DFT results

At the r²SCAN+rVV10 level, Ca₂O₃V [P3̄m1] shows a largest atomic moment of 2.14 μB, a magnetisation of 0.00 T and a lead of parallel spins over the best other order of -144 meV per magnetic atom.